DFT results

rev-vdW-DF2 predicts that Pb4SnSe4Te (R3m) (-2.25% biaxial strain in the (0001) plane) has an ε$_⊥$ (normal to the (0001) plane) of 2.389 %.
DFT-PBE gives InAlN$_2$ (P3m1) (-1% isotropic strain within the (0001) plane) an ε$_⊥$ (normal to the (0001) plane) of 0.630 %.
PBE+D3(BJ) gives PtS$_2$ (P-3m1) (+1% isotropic strain within the (0001) plane) an ε$_⊥$ (normal to the (0001) plane) of -1.516 %.
DFT-PBEsol predicts that CdZnO$_2$ (P3m1) (-1.5% isotropic strain within the (0001) plane) has an ε$_⊥$ (normal to the (0001) plane) of 1.469 %.
PBE+D3(BJ) gives Hf2ZrSe3Te3 (P3m1) (-1% biaxial strain in the (0001) plane) an ε$_⊥$ (normal to the (0001) plane) of 0.406 %.
rev-vdW-DF2 gives PtMoTe$_4$ (P-6m2) (+2% isotropic strain within the (0001) plane) an ε$_⊥$ (normal to the (0001) plane) of -1.953 %.
PBE+D3(BJ) gives W2Mo2Se7Te (P3m1) (+2% biaxial strain in the (0001) plane) an ε$_⊥$ (normal to the (0001) plane) of -0.784 %.
DFT-PBEsol predicts that ScBi$_2$FeO$_6$ (R3) (-1% isotropic strain within the (0001) plane) has an ε$_⊥$ (normal to the (0001) plane) of 0.933 %.
PBE+D3(BJ) predicts that InGa$_3$Te$_4$ (P3m1) (+3% isotropic strain within the (0001) plane) has an ε$_⊥$ (normal to the (0001) plane) of -1.808 %.
DFT-PBE gives Co$_4$GeSi$_3$ (R3) (-0.75% isotropic strain within the (0001) plane) an ε$_⊥$ (normal to the (0001) plane) of 0.599 %.
DFT-r2SCAN gives 19H-SiC (P3m1) (+1.5% isotropic strain within the (0001) plane) an ε$_⊥$ (normal to the (0001) plane) of -0.246 %.
DFT-PBEsol gives Fe$_2$PdMn (P3m1) (+2% isotropic strain within the (0001) plane) (remark: not the ground state; doubtful) an ε$_⊥$ (normal to the (0001) plane) of -0.991 %.
rev-vdW-DF2 predicts that 2H-MoTe$_2$ (-2% isotropic strain within the (0001) plane) has an ε$_⊥$ (normal to the (0001) plane) of 1.075 %.
DFT-PBEsol predicts that Zr2Ta3C5 (R-3m) (-1.2% biaxial strain in the (0001) plane) has an ε$_⊥$ (normal to the (0001) plane) of 0.794 %.
DFT-PBE gives AlB2-type TaB$_2$ (+0.75% isotropic strain within the (0001) plane) an ε$_⊥$ (normal to the (0001) plane) of -0.692 %.
DFT (LDA) gives TiSiC$_2$ (P3m1) (+1% isotropic strain within the (0001) plane) an ε$_⊥$ (normal to the (0001) plane) of -0.618 %.